Simulation summary

| compound | symmetry | method | electron effective mass [electron masses] |
|---|---|---|---|
| Pb5ZnSe6 | C2/m, monoclinic | EV93 | 0.25 |
| LiZn2AlSe4 | I-4, tetragonal | SCAN+rVV10 | 0.19 |